Simulation summary

| Compound | Symmetry | Case | Method | Remark | Result | experimental value |
|---|---|---|---|---|---|---|
| SnIF | No. 62 | - | r2SCAN+rVV10 | - | total magnetic moment per atom 0.00 μ_B/atom | - |
| π-SmBO3 | C2/c | temperature: 300 | Boltzmann equation in r2SCAN | - | BTE-calculated mean phonon thermal conductivity κ$_{ph}$ at 300 K using the r²SCAN functional 7.93 W m-1 K-1; minimum over directions of the r2SCAN lattice thermal conductivity (LTC) at 300 K 7.29 W m-1 K-1; r2SCAN anisotropy ratio (max/min) of the lattice thermal conductivity κ$_L$ at 300 K 1.2; mean relative phonon linewidth at 300 K (r2SCAN) 1.6 %; r2SCAN BTE coherent share of κ$_{lat}$ at 300 K 4 % | - |
| Ca$_{11}$Si$_4$O$_{18}$S | No. 139 | - | r2SCAN with independent particles and HSE06's gap, at long wavelengths | - | long-wavelength birefringence in the independent-particle approximation 0.015; static refractive index in the independent-particle approximation 1.75 | Ca11Si4O18S (jasmundite, I-4m2): refractive index = 1.75 (at 589 nm) |
| MgNaBO$_3$ | No. 198 | - | r2SCAN | without LO-TO splitting | highest-frequency Γ mode without LO–TO splitting 1324 cm^-1 | - |